DFT results

Task: estimate the DFT (PBEsol) result for titanium at the antimony position (site 1 of 3) in a sheet of BiSb₃Te₆ (substitution level 1/6).
Answer: a 4.250 Å, unit-cell parameter b 7.355 Å, thickness d from the bottommost to the topmost atom 7.427 Å, mean distance between the dopant and its 6 nearest neighbours 2.821 Å and per-atom area change ΔA/A0 -0.616 %

Q: What does LAK give for a neutral magnesium vacancy in fcc magnesium (36 atoms/cell)?
A: The density of states within about 0.4 eV of the Fermi energy is 0.422 states/eV per atom.